First-principles data

[r2SCAN] Cu₄(PO₄)₃ in C2/c: E_f = -1.62 eV atom⁻¹
[r2SCAN+rVV10] KLaNb₆Cl₁₈ in R3: E_f = -1.86 eV atom⁻¹
[r2SCAN] ordered BaHg₀.₅Cd₀.₅Pb in P3m1: E_f = -0.63 eV atom⁻¹
[r2SCAN] Ce₁₁Ni₄In₉ in Cmmm: E_f = -0.51 eV atom⁻¹